Simulation summary

crystal	symmetry	case	functional	remark	result
MnGe3O8	Cmmm, orthorhombic	temperature: 300, mass of: Mn, mass: 47.9	Boltzmann equation in r²SCAN, with Mn's mass set to 47.9	-	average frequency-normalised phonon broadening at 300 K from Boltzmann transport in r2SCAN with a modified mass for one element 0.83 %; coherence fraction κC/(κP + κC) at 300 K from r2SCAN BTE calculations with one element's mass modified 1.28 %; four-phonon scattering fraction for heat-carrying modes at 300 K from the Boltzmann transport equation with r2SCAN and an altered atomic mass for one element 2.6 %; phonon mean free path at 50% cumulative lattice thermal conductivity at 300 K (BTE, r2SCAN, one element's mass changed) 75.6 nm
CoPN2	Fdd2	-	r2SCAN meta-GGA	-	magnetic moment 0.50 Bohr magnetons per atom
InZrSe2S	P-3m1, trigonal	-	G₀W₀@r²SCAN	-	fast impact-ionisation onset E_onset (electrons, G0W0) 5.4 eV; hole energy at the onset of rapid impact ionization from G₀W₀ 3.7 eV; G0W0 quasiparticle lifetime of electrons 15 eV above the conduction band minimum 0.53 fs; calculated G0W0 band gap used for the impact ionization rates 1.36 eV
Al4GeSiTe2	Cm	-	r²SCAN+rVV10	-	bulk modulus B0 37 GPa
Pb4La4Ti7O24	P-3, trigonal	-	r²SCANh	without LO-TO splitting	maximum zone-center phonon frequency (no LO-TO splitting) 805 cm-1
MgNiO2	R-3m, rhombohedral	-	r²SCAN+U	-	mean atomic volume 9.2 Å3/atom
K2Na2Ta3WO12	R3m	-	r2SCAN meta-GGA	-	logarithmic average phonon frequency ω_log in r2SCAN 29.0 meV; electron–phonon coupling constant times mean square phonon energy in r2SCAN 515 meV²
chalcopyrite CuAlS2	I-42d, tetragonal	carriers: electrons	a model fitted to full electron-phonon transport (PBEsol, on bands fitted to HSE06's)	-	optimized power factor S²σ for electron doping (directional mean, model calibrated on full matrix elements) 16 μW/(cm K²)